Computed values

Calculations on Y3AgZn in Cmcm with r²SCAN yield an EFG tensor eigenvalue Vzz for Ag of -0.98 ×10²¹ V/m², a η of the EFG at Ag of 0.26, an EFG tensor eigenvalue Vzz for Zn of -0.64 ×10²¹ V/m², a η of the EFG at Zn of 0.54, a Zn quadrupolar coupling constant CQ (absolute value) of 1.88 MHz and a highest nuclear quadrupole resonance frequency of zinc of 0.537 MHz.
With r²SCAN+rVV10, we obtain for monoclinic C6H5HgN5S2 in #15 an EFG tensor eigenvalue Vzz for Hg of -35.2 ×10²¹ V/m², a η of the EFG at Hg of 0.81, a Hg quadrupolar coupling constant CQ (absolute value) of 329 MHz and a highest nuclear quadrupole resonance frequency of mercury of 181 MHz.
With r²SCAN+U+rVV10, we obtain for monoclinic Hg2CuRb3Cl9 in #12 an EFG tensor eigenvalue Vzz for Hg of -16.2 ×10²¹ V/m² and a η of the EFG at Hg of 0.19.
With r²SCAN, we obtain for triclinic AuPd3Ti in #2 an EFG tensor eigenvalue Vzz for Au of 8.34 ×10²¹ V/m² and a η of the EFG at Au of 0.71.
Calculations on Ca6IrAu2 in P21/c with r²SCAN yield an EFG tensor eigenvalue Vzz for Ir of 4.32 ×10²¹ V/m², a η of the EFG at Ir of 0.32, an Ir quadrupolar coupling constant CQ (absolute value) of 85.3 MHz, a highest nuclear quadrupole resonance frequency of iridium of 43.4 MHz, an EFG tensor eigenvalue Vzz for Au of 8.02 ×10²¹ V/m² and a η of the EFG at Au of 0.84.
Calculations on Ba5IrBr5 in C2/m with r²SCAN+rVV10 yield an EFG tensor eigenvalue Vzz for Ir of 44.4 ×10²¹ V/m², a η of the EFG at Ir of 0.18, an Ir quadrupolar coupling constant CQ (absolute value) of 876 MHz and a highest nuclear quadrupole resonance frequency of iridium of 440 MHz.
Calculations on tetragonal AuRb5Br4 in #139 with r²SCAN+rVV10 yield an EFG tensor eigenvalue Vzz for Au of 0.03 ×10²¹ V/m², a η of the EFG at Au of 0.00, an Au quadrupolar coupling constant CQ (absolute value) of 0.396 MHz and a highest nuclear quadrupole resonance frequency of gold of 0.198 MHz.
With r²SCAN, we obtain for orthorhombic AuPt3Ba4 in #25 an EFG tensor eigenvalue Vzz for Au of 19.9 ×10²¹ V/m², a η of the EFG at Au of 0.39, an Au quadrupolar coupling constant CQ (absolute value) of 263 MHz and a highest nuclear quadrupole resonance frequency of gold of 135 MHz.